Simulation summary

Task: estimate the PBEsol on r2SCAN+rVV10 geometries result for a rutile cell of 16 TiO2 formula units with substitution of 1 Sc for Ti and 1 Cl for O (most stable ordering identified (Cm), optimized at zero stress, undistorted rutile axes labeled so that a ≤ b) (remark: not checked against measurements; the rutile cell can't hold a distortion that may lower it).
Answer: mean Z*aa(Ti) 5.72 e, site-averaged b-axis Born effective charge of titanium 5.72 e, average Born effective charge of Ti along the c axis 7.14 e, mean Z*aa(Sc) 4.23 e, site-averaged b-axis Born effective charge of scandium 4.23 e and average Born effective charge of Sc along the c axis 5.35 e